crystal, method, remark, forward activation barrier from the adsorbed reactant [eV]
"H loss from cyclo[C(CHCH₃)CHCH(O)CHCH]* to the surface, giving cyclo[C(CCH₃)CHCH(O)CHCH]* + H*, on Ru(10-11)", r2SCAN+rVV10//rev-vdW-DF2, the same calculation in rev-vdW-DF2 missed its lab check, 0.43